crystal	space group	method	remark	result
Fe2VSe3	P21/m	Boltzmann equation in r2SCAN+rVV10	without scattering by spins	ratio of largest to smallest principal lattice thermal conductivity at 300 K from the phonon Boltzmann equation at the r²SCAN level 6.64; lattice thermal conductivity along the least conductive direction at 300 K (BTE, r2SCAN) 1.29 W/m-K; direction-averaged lattice thermal conductivity κL at 300 K from dispersion-corrected r2SCAN 5.7 W/m-K
Cd4ZnTe5	R3m, no. 160	Boltzmann equation in r2SCAN+rVV10	-	ratio of largest to smallest principal lattice thermal conductivity at 300 K from the phonon Boltzmann equation at the r²SCAN level 1.06; lattice thermal conductivity along the least conductive direction at 300 K (BTE, r2SCAN) 3.57 W/m-K; mean fractional phonon linewidth ⟨Γ/ω⟩ at T = 300 K from vdW-corrected r²SCAN 2.3 %; r2SCAN BTE lattice thermal conductivity at 300 K, averaged over x, y and z 3.72 W/m-K